Computed values

At the WC level, a (11-20)-oriented surface of AlGa2NP2 in P3m1 (7.3 Å thick layer) shows an electron affinity of 4.04 eV.
At the r2SCAN level, zinc-blende GeSi shows a volume of 21.5 Å³/atom.
At the r2SCAN level, a neutral nitrogen monovacancy in zinc-blende NSc (calculated in a cell of 32 atoms) shows a mean outward shift of the defect site's first shell of neighbours of 0.067 Å and a largest shift of a host atom of 0.067 Å.
At the r2SCAN level, cubic perovskite BaNbO3 in Pm-3m shows a density of states within about 0.4 eV of the Fermi level of 0.244 states/eV per atom.
At the r2SCAN level, platinum on the silver site in AgTi2 in I4/mmm (1 out of 9) shows a density of states within about 0.4 eV of the Fermi level of 0.649 states/eV per atom.
According to rSCAN, a (010)-oriented surface of O3Y2 in Pbcn (5.8 Å thick layer) (remark: doubtful: it includes the strain energy of another functional's geometry) has a surface energy of 1.56 J/m2. When O3Y2 (cubic, Ia-3) is measured, the mean surface energy is 1.66 J/m² (surface enthalpy).
According to LAK, neutral interstitial carbon in B2Ru in Pmmn (calculated in a cell of 24 atoms) has a density of states within about 0.4 eV of the Fermi level of 0.245 states/eV per atom.
At the r2SCAN level, a (0001)-oriented surface of PbTi3 in P63/mmc (9.5 Å thick layer) shows a mean distance to the nearest neighbour of 2.819 Å, a distance between the film's outermost nuclei of 7.916 Å and a shortest distance between two atoms of 2.768 Å.
According to LDA, a neutral indium-on-scandium antisite defect in Al2InN4Sc in P3m1 (relative to the pure elements, supercell of 32 atoms) (remark: doubtful: it includes the strain energy of another functional's geometry) has a defect formation energy of 3.61 eV.
At the PBE level, a neutral oxygen monovacancy (site 1 of 8) in HfO8Ti2Zr in Pm (relative to the pure elements, supercell of 24 atoms) (remark: doubtful: it includes the strain energy of another functional's geometry) shows a defect formation energy of 4.70 eV.
At the PET-MAD-S 1.6 (machine-learned potential) level, a (001)-oriented surface of c-Si (21.8-Å-thick slab passivated with hydrogen) shows a surface energy relative to the bulk and H2 molecules of 0.604 J/m².
According to vdW-DF-cx, a (001) film of CaBi2 (about 9 Å thick, with Ba for the outermost Ca) (remark: doubtful) has a density of states within about 0.2 eV of the Fermi level of 0.447 states/eV per atom.